Simulation summary

| compound | space group | case | theory | remark | result |
|---|---|---|---|---|---|
| Ta4Cr(100) | I4/m, #87 | film thickness 7.2 Å | r2SCAN+rVV10 | - | electronic density of states near the Fermi level (within about 0.2 eV) 1.045 states/eV per atom |
| HfTi2C2N | I4mm | (110) surface, 8.8 Å film | optB88-vdW | - | electronic density of states near the Fermi level (within about 0.2 eV) 0.242 states/eV per atom |
| LaRuIrB2 | I-4m2 | (100) surface, 3.9 Å film | r2SCAN | - | electronic density of states near the Fermi level (within about 0.2 eV) 0.656 states/eV per atom |
| Ir3Ni(100) | I4/mmm, #139 | film thickness 9.4 Å | LDA | - | electronic density of states near the Fermi level (within about 0.2 eV) 1.448 states/eV per atom |
| Zr3RhNi2Ga3(10-10) | P-62m, #189 | film thickness 6.0 Å | HISS | - | electronic density of states near the Fermi level (within about 0.2 eV) 0.696 states/eV per atom |
| Sc4Pt2AgZn(11-20) | R-3m, #166 | film thickness 4.7 Å | HISS | - | electronic density of states near the Fermi level (within about 0.2 eV) 0.627 states/eV per atom |
| RhIn2 | - | (10-10)-oriented slab, thickness ~13 Å, Ga replacing the outermost In atoms | vdW-DF-cx | - | electronic density of states near the Fermi level (within about 0.2 eV) 0.473 states/eV per atom |
| Ca6Pt5Ag(010) | Cmmm, #65 | film thickness 7.3 Å | HSE06 | doubtful: the k-mesh, or the interpolation on it, may be too coarse | electronic density of states near the Fermi level (within about 0.2 eV) 0.218 states/eV per atom |
| SrZn2Al2(100) | I4/mmm, #139 | film thickness 6.3 Å | PBEsol | doubtful | electronic density of states near the Fermi level (within about 0.2 eV) 0.644 states/eV per atom |
| PtNiCu2Al6(010) | Cm, #8 | film thickness 6.2 Å | r2SCAN | - | electronic density of states near the Fermi level (within about 0.2 eV) 0.373 states/eV per atom |
| CrNiN2(110) | I-42d, #122 | film thickness 9.1 Å | r2SCAN | doubtful | electronic density of states near the Fermi level (within about 0.2 eV) 0.267 states/eV per atom; largest on-site spin moment 1.488 μB |
| Pd5CuGa6(010) | Cmmm, #65 | film thickness 6.5 Å | HISS | doubtful | electronic density of states near the Fermi level (within about 0.2 eV) 0.321 states/eV per atom |